Calculated properties

| crystal | space group | system | theory | remark | result |
|---|---|---|---|---|---|
| rhombohedral Li2Na2P2Sr | R-3m | - | SG4 | - | elastic stiffness coefficient c33 57.44 GPa; elastic stiffness coefficient c44 27.58 GPa; Poisson's ratio (Voigt–Reuss–Hill average) 0.184; longitudinal sound velocity vl (polycrystalline) 5.604 km s⁻¹; polycrystalline transverse sound velocity 3.486 km s⁻¹; θD from elastic constants 418.1 K |
| CIN | R3m | at 3 GPa | PET-MAD-S 1.6+D3(BJ) (machine-learned potential) | - | cell volume per atom 21.0 Å³ per atom |
| CsRb2MgCl5 | Immm | - | r²SCAN | - | lowest q = 0 optical phonon frequency ν_opt (minus sign if imaginary) 46.80 1/cm; average ε∞ 2.439; long-wavelength refractive index n∞ averaged over polarisation directions 1.562 |
| rhombohedral Mn3SiTa2 | R-3m | - | GGA-PBEsol | - | elastic stiffness coefficient c13 154.8 GPa; elastic stiffness coefficient c33 456.0 GPa; elastic stiffness coefficient c44 124.7 GPa; largest local magnetic moment (spin contribution) 1.013 μB; Poisson's ratio (Voigt–Reuss–Hill average) 0.292; longitudinal sound velocity vl (polycrystalline) 5.915 km s⁻¹ |
| rhombohedral ordered Sn0.4Ge0.6S0.4Se0.6 | R3m | - | HSEsol | - | computed lowest direct bandgap 0.398 eV |
| cubic AsBaO3 | Fm-3m | - | HSE | doubtful: two programs disagree under PBEsol | computed VBM–CBM gap 1.41 eV |
| tetragonal Al2OY4 | I4/mmm | - | HSE12 | doubtful: the average over energy may be far from the value at the Fermi level itself, and can even change the other way | density of states within about 0.2 eV of the Fermi energy 0.182 states/eV per atom |
| orthorhombic AsCa4NTe | Cmcm | - | GGA-PBEsol | - | lowest q = 0 optical phonon frequency ν_opt (minus sign if imaginary) 48.59 1/cm |